Hf3Al4B2 in R32 was studied in hybrid DFT (HSE06) (remark: doubtful: the cell and its end members may not have kept one structure), where its energy of mixing ΔE_mix (reference states: HfB₂ and HfAl₂, both in space group P6/mmm) equals 346.8 meV atom⁻¹.
Hf3Al2B4 in R32 was studied in RPA@r2SCAN (remark: doubtful: the cell and its end members may not have kept one structure), where its energy of mixing ΔE_mix (reference states: HfB₂ and HfAl₂, both in space group P6/mmm) equals 295.4 meV atom⁻¹.